{"compound": "tetragonal Sr3TiO5", "space_group": "I4/mcm", "system": "substitutional vanadium impurity at the Ti site, on 1 of 4 sublattice sites", "method": "DFT (r2SCAN)", "computed HOMO-LUMO energy gap ΔEHL [eV]": 0.644}